DFT results

We ran rev-vdW-DF2 on Al(C2H5)3 adsorbed on Al/Co-terminated CoAl(110) precovered with 2.2 PF3 per nm² (0.91 nm² cell) (remark: this method missed its lab check on clean surfaces; an adsorbed state may be short-lived; it may split as it lands) and found that its adsorption energy (negative if bound) is -1.26 eV and its change in adsorption energy from the clean surface (positive if weaker) is 0.44 eV. When Si2Cl6 adsorbed on bare Pt(111) (coverage 0.94 per nm², intact) is calculated with vdW-DF2 (remark: the same calculation in r2SCAN+rVV10 missed its lab check; at best metastable, as a reacted form is lower in r2SCAN+rVV10), the adsorption energy (negative if bound) is -0.58 eV. When Si2H6 adsorbed on fluorinated bixbyite In2O3(111), with 3.4 bridging F per nm² (coverage 0.56 per nm², intact) is calculated with r2SCAN+rVV10 (remark: not checked against measurements; at best metastable, as a reacted form is lower in r2SCAN+rVV10; a bond of the surface opens), the adsorption energy (negative if bound) is -0.78 eV. When adsorbed Al(CH3)3 on Rh(100) is calculated with RPBE//rev-vdW-DF2 (remark: the same calculation in rev-vdW-DF2 missed its lab check), the adsorption energy (negative if bound) is -0.78 eV and the formation energy (against Al(s), CH4(g) and H2(g)) is 1.33 eV. When N2H4 on acac-precovered Mo(321) (1.8 acac/nm²) (1.67 nm² cell, acac: acetylacetonate) is calculated with rev-vdW-DF2 (remark: this method missed its lab check on clean surfaces; the layer has a lower arrangement that the search missed), the adsorption energy (negative if bound) is -1.76 eV. We ran ωB97M-V//r2SCAN+rVV10 on Sn(NMe2)4 adsorbed on bare wurtzite ZnO(10-10) (non-dissociative adsorption, θ = 0.75 nm⁻²) (remark: not checked against measurements) and found that its adsorption energy (negative if bound) is -3.59 eV. When Ru(C6H6)(chd) adsorbed on Al/Ru-terminated RuAl(110) (chd: 1,3-cyclohexadiene) is calculated with optB88-vdW//rev-vdW-DF2 (remark: the same calculation in rev-vdW-DF2 missed its lab check), the adsorption energy (negative if bound) is -1.08 eV and the formation energy (against Ru(s), CH4(g) and H2(g)) is 12.65 eV. When SiH3CH3 on the Si-terminated tetragonal WSi2(112) surface at an initial Cl coverage of 8.0 atoms/nm² (lateral cell area: 1.24 nm²) is calculated with rev-vdW-DF2 (remark: this method missed its lab check on clean surfaces; the surface itself rearranges; the layer rearranges into a lower form than its reference; may include a further rebuilding of the surface), the adsorption energy (negative if bound) is -0.28 eV and the change in adsorption energy from the clean surface (positive if weaker) is 0.04 eV. We ran rev-vdW-DF2 on H2 adsorbed on Al-terminated Al3Ta(110) precovered with 2.9 I per nm² (lateral cell area: 1.4 nm²) (remark: this method missed its lab check on clean surfaces) and found that its adsorption energy (negative if bound) is -0.07 eV and its change in adsorption energy from the clean surface (positive if weaker) is -0.01 eV. When W(NtBu)2(NMe2)2 adsorbed on Ge(100)-(2×1), with one H on each dimer atom (non-dissociative adsorption, θ = 0.39 nm⁻²) is calculated with RPBE-D3//r2SCAN+rVV10 (remark: not checked against measurements), the adsorption energy (negative if bound) is -0.69 eV. We ran RPBE-D3//r2SCAN+rVV10 on Pt(MeCp)Me3 adsorbed on fluorinated rutile SnO2(110), with 4.7 terminal F and 4.7 bridging F per nm² (non-dissociative adsorption, θ = 0.78 nm⁻²) (remark: not checked against measurements; the gap nearly closes, so it's sensitive to the cell and method; depends on the slab's thickness) and found that its adsorption energy (negative if bound) is -1.37 eV. When SiH2Cl2 on an AlN(0001) slab with 75% as many F as top Al atoms (non-dissociative adsorption, θ = 1.00 nm⁻²) is calculated with ωB97M-V//r2SCAN+rVV10 (remark: not checked against measurements; the slab has an unscreened polarization field; at best metastable, as a reacted form is lower in r2SCAN+rVV10; a bond of the surface opens), the adsorption energy (negative if bound) is -1.44 eV. We ran optB88-vdW//rev-vdW-DF2 on Ir(hfac)(CO)2 adsorbed on Ir(211) precovered with 2.2 B per nm² (1.82 nm² cell, hfac: hexafluoroacetylacetonate) (remark: the same calculation in rev-vdW-DF2 missed its lab check on clean surfaces) and found that its adsorption energy (negative if bound) is -3.41 eV. When CH3 adsorbed on the mixed aluminum/rhodium-terminated (110) face of RhAl already carrying 9.9 aluminum adatoms per square nanometer (lateral cell area: 1.01 nm²) is calculated with RPBE//rev-vdW-DF2 (remark: the same calculation in rev-vdW-DF2 missed its lab check on clean surfaces), the adsorption energy (negative if bound) is -2.46 eV and the change in adsorption energy from the clean surface (positive if weaker) is -1.10 eV. We ran r2SCAN+rVV10//rev-vdW-DF2 on Ru(C6H6)(chd) adsorbed on Ru(10-15) precovered with 5.9 CO per nm² (1.69 nm² cell, chd: 1,3-cyclohexadiene) (remark: the same calculation in rev-vdW-DF2 missed its lab check on clean surfaces; an adsorbate's ring lies on the surface, and has nearly left its metal) and found that its adsorption energy (negative if bound) is -4.60 eV. We ran RPBE//rev-vdW-DF2 on SiBr3I on the Si-terminated (110) surface of Mo5Si3 (remark: the same calculation in rev-vdW-DF2 missed its lab check) and found that its adsorption energy (negative if bound) is 0.34 eV and its formation energy (against HBr(g), SiH4(g), HI(g) and H2(g)) is -2.21 eV.